Computed values

c-BN, +2.25% shear, axes [110] and [001]
functional: HSE06
average nearest-neighbour interatomic distance: 1.542 Å
minimum first-shell distance around N: 1.542 Å
d_max from N to its first coordination shell: 1.573 Å